DFT results

Compound & Symmetry & Case & Method & Remark & Result \\
\hline
rhombohedral Ir₃SnPb₂ & R32, rhombohedral & - & PBEsol & - & electronic DOS in a window of about ±0.4 eV centered on the Fermi energy 0.538 states/eV per atom; G_VRH 53.03 GPa; Young's modulus (Voigt–Reuss–Hill average) 142.6 GPa; highest Γ-point phonon frequency of the simulation cell 186.6 cm⁻¹; mixing energy relative to IrSn and IrPb in the P63/mmc structure 2.455 meV/atom; Poisson's ratio (Voigt–Reuss–Hill average) 0.345 \\
tetragonal ordered Si₀.₂₅Ge₀.₇₅O₂ & P4̄, tetragonal & +1.2% (001) biaxial strain & HSE06 & - & calculated bandgap 6.15 eV \\
cubic LiNbIrTl & F4̄3m, cubic & - & BLYP & - & elastic stiffness constant C44 39.66 GPa; Poisson's ratio (Voigt–Reuss–Hill average) 0.384; speed of sound (longitudinal, polycrystalline) 3.858 km s⁻¹; shear sound speed (polycrystalline) 1.672 km s⁻¹; θD from elastic constants 217.1 K \\
hexagonal ZrCdCu & P6̄m2, hexagonal & - & MS-PBEl & - & electronic DOS in a window of about ±0.2 eV centered on the Fermi energy 0.573 states/eV per atom; Fermi velocity averaged over the Fermi surface 4.461 10⁵ m/s \\
monoclinic ordered PbSnSe₁.₅Te₀.₅ & Cm, monoclinic & - & HSE06 & - & mass density 7.066 g/cc; mean NN distance 2.936 Å; cell parameter a 14.52 Å; unit-cell parameter b 4.365 Å; cell length c 7.659 Å; conventional unit-cell parameter β 100.2 degrees \\
rhombohedral Ba₃ZnO₄ & R3̄c, rhombohedral & - & r2SCAN+D4 & - & static dielectric constant 22.1 \\
trigonal Sc₂InGa₃N₆ & P3̄m1, trigonal & - & GAM & - & direction-averaged hole mass mh (harmonic mean) 0.710 m0 \\
orthorhombic Au₂HgSiSe₂Te₂ & Fmm2, orthorhombic & - & r2SCAN & - & volume per atom 28.3 Å^3/atom \\
MgSrF2 & R-3m & - & PBEsol & - & electronic DOS in a window of about ±0.2 eV centered on the Fermi energy 0.280 states/eV per atom; Fermi velocity averaged over the Fermi surface 5.733 10⁵ m/s; G_VRH 8.89 GPa; Young's modulus (Voigt–Reuss–Hill average) 25.03 GPa; elastic stiffness constant C11 49.59 GPa; elastic stiffness constant C12 46.18 GPa \\
orthorhombic Ti₃In & Pmmn, orthorhombic & - & LDA & doubtful: it includes the strain energy of another functional's geometry & formation energy -0.16 eV atom⁻¹ \\
EuAgSF & P4/nmm & - & BEEF-vdW & - & formation energy -2.08 eV atom⁻¹ \\
Au3Cu & Pm-3m & +2.4% shear strain between [110] and [001] & MS1 & - & strain energy per atom 0.420 meV/atom; shear stress component 0.730 GPa \\